| Compound | System | Functional | Remark | net reaction energy per atom removed [eV] |
|---|---|---|---|---|
| amorphous HfF4 model | reaction Hf* + 4 F* + 4 CH3OH(g) → Hf vacancy + Hf(OCH3)4(g) + 4 HF(g) at a top Hf atom (originally bonded to 6 F), 1.39 nm² supercell | r2SCAN+rVV10 | this method missed its lab check on which materials etch; one site of one small amorphous model | 4.88 |
| fluorinated α-Al2O3(0001), θ(F) = 10.2 nm⁻² | reaction Al* + 3 F* + 3 CH3COOH(g) → Al vacancy + Al(CH3COO)3(g) + 3 HF(g) at a top Al atom (originally bonded to 3 F and 3 O), reconstructed surface, 1.37 nm² cell | ωB97M-V//r2SCAN+rVV10 | r2SCAN+rVV10 missed its lab check on which materials etch; the surface has many rebuilt forms, and lower ones may exist | 4.23 |
| 5-coordinated surface site of GaF3 (01-12) | reaction Ga* + 3 F* + Htfac(g) → Ga vacancy + GaF2(tfac)(g) + HF(g) (tfac = trifluoroacetylacetonate) at a top Ga atom (originally bonded to 5 F), 2.01 nm² supercell | HSE06-D3(BJ)//r2SCAN+rVV10 | r2SCAN+rVV10 missed its lab check on which materials etch | 3.32 |
| α-AlF3(01-12) carrying one AlF3 adspecies | reaction Al* + 3 F* + 2 Hacnac(g) → AlF(acnac)2(g) + 2 HF(g) (acnac = 4-iminopent-2-en-2-olate) at the added Al atom (originally bonded to 5 F), 1.92 nm² supercell | ωB97M-V//r2SCAN+rVV10 | r2SCAN+rVV10 missed its lab check on which materials etch | 2.42 |